DFT results

| formula | space group | functional | remark | surface formation energy [J/m^2] |
|---|---|---|---|---|
| SnAgTe2(001) surface | P4/mmm | r2SCAN+rVV10 | perhaps lowered by a distortion | 0.48 |